{"compound": "Zn diffusion along the Σ17 (410)[001] symmetric tilt grain boundary in fcc Cu", "method": "RPBE", "remark": "the same calculation in r2SCAN missed its lab check; may depend on the cell's width", "migration energy of the Zn interstitial or interstitialcy along [1-40] [eV]": 1.05}